Calculations on Fe₄O₅ (Cmcm, #63) with r²SCANh yield a total magnetic moment per atom of 0.51 Bohr magnetons per atom.